Calculated properties

Q: What does DFT-HSE06 give for SmRh2Ge2 (space group I4/mmm)?
A: The theoretical bandgap is 0.00 eV.

Task: estimate the HISS result for the (11-20) facet of Pd3Sc2Sn2 (space group R3m) (4.5 Å thick film).
Answer: vacuum work function 3.87 eV

Task: estimate the DFT (LDA) result for a neutral zirconium-site vacancy in Cr3SiZr2 (space group P63/mmc) (36-atom supercell, elemental reference states) (remark: doubtful: it includes the strain energy of another functional's geometry).
Answer: formation energy E_f 4.18 eV

Task: estimate the DFT-HSE06 result for the (11-20) facet of CaHPZn (space group P63mc) (7.9 Å thick film).
Answer: theoretical lowest direct bandgap 2.353 eV

Task: estimate the PBEsol+DMFT result for a 2D form of S2V3 (space group I4/mmm) (2-layer).
Answer: largest screened d-shell local moment in the paramagnetic phase 0.184 μ_B, largest equal-time local magnetic moment of any d shell 1.852 μ_B and quasiparticle mass enhancement factor m*/mb 1.264

Q: What does DFT-PBEsol give for a substitutional chromium impurity in alpha-cobalt (space group P63/mmc) (1 in every 36 substituted) (remark: doubtful)?
A: The ΔE_sub is 0.11 eV.

Q: What does PET-OMat-S (machine-learned potential) give for the (110) facet of AlMo2Ti3 (space group P4/mmm) (9.1 Å thick film)?
A: The surface energy per unit area is 1.94 J/m².

Q: What does DFT-PBEsol give for a neutral Ga vacancy (site 1 of 2) in Ga2AlN3 (space group Cc) (36-atom cell, from the pure elements)?
A: The formation energy E_f is 7.66 eV.

Q: What does SevenNet-0 (machine-learned potential) give for Ba2Bi2Sn (space group Immm)?
A: The lowest optical phonon frequency at Γ (imaginary shown as negative) is 41.72 cm-1.

Task: estimate the HISS result for the (010) facet of Al2CuGaHf3Rh2 (space group Amm2) (6.2 Å thick film) (remark: doubtful).
Answer: electronic density of states near the Fermi level (within about 0.2 eV) 0.634 states/eV per atom

Task: estimate the DFT-PBEsol result for the (11-20) facet of CGe6Si (space group R3m) (3.8 Å thick film).
Answer: surface energy per unit area 0.65 J/m²

Task: estimate the DFT-PBEsol result for Au substituting for Fe (next to 4 Co and 4 Fe) in Fe7Co2 (space group P-3m1) (1 in 28) (remark: doubtful).
Answer: ΔE_sub 1.05 eV

Task: estimate the DFT-r2SCAN result for the (100) facet of CaCoRuSi2 (space group I-4m2) (12.0 Å thick film).
Answer: electronic density of states near the Fermi level (within about 0.2 eV) 0.549 states/eV per atom

Q: What does DFT-r2SCAN give for the (101) surface of Ir5InAl4 (space group P4/mmm) (8.8 Å film)?
A: The surface energy per unit area is 2.64 J/m².

Q: What does DFT (LDA) give for AuCsSe2Te (space group C2/c) (remark: doubtful: it includes the strain energy of another functional's geometry)?
A: The heat of formation is -0.39 eV atom⁻¹.

Q: What does EAM (force field) give for Au4MoW (space group Amm2)?
A: The average volume per atom is 17.5 Å3/atom.

Q: What does vdW-DF give for SrVAlS4 (space group P4/nbm)?
A: The magnetic moment per atom is 0.29 Bohr magnetons per atom.

Q: What does PET-OMat-S (machine-learned potential) give for the (10-10) facet of Al6Ge2Rh (space group P-62m) (17.5 Å thick film)?
A: The surface energy per unit area is 0.64 J/m².

Task: estimate the r²SCAN+D3(BJ) result for a neutral phosphorus-site vacancy in AlHNaP (space group P63mc) (cell size N_atoms = 72) (remark: doubtful).
Answer: net spin magnetic moment per cell 0.500 μ_B and largest single-site spin moment (m_max) 0.014 μ_B

Q: What does DFT-r2SCAN give for a neutral gallium-site vacancy in GaHfRh2 (space group I4/mmm) (cell size N_atoms = 32)?
A: The average outward relaxation of the first-neighbor shell around the defect is -0.018 Å and the maximum atomic displacement in the host lattice is 0.154 Å.

Task: estimate the DFT-HSE06 result for neutral interstitial nitrogen in AlGa6InN8 (space group P3m1) (cell size N_atoms = 48) (remark: doubtful: the run may have ended in a false, metastable or unconverged electronic or spin state).
Answer: theoretical max. energy gap near EF 1.192 eV, theoretical gap between the highest occupied and lowest unoccupied levels 1.192 eV and largest single-site spin moment (m_max) 0.368 μ_B

Q: What does DFT-HSE06 give for In substituting for Zr in ZrGe2N4 (space group Cc) (16.7% In)?
A: The theoretical max. energy gap near EF is 1.547 eV, the theoretical gap between the highest occupied and lowest unoccupied levels is 1.547 eV, the net spin magnetic moment per cell is 1 μ_B and the largest single-site spin moment (m_max) is 0.599 μ_B.

Task: estimate the DFT-PBEsol result for the (11-20) surface of BaRhBiO6 (space group P312) (8.1 Å film).
Answer: surface energy per unit area 0.64 J/m²

Task: estimate the DFT (LDA) result for the (100) surface of CaYZn4 (space group Immm) (4.4 Å film).
Answer: electronic density of states near the Fermi level (within about 0.2 eV) 0.935 states/eV per atom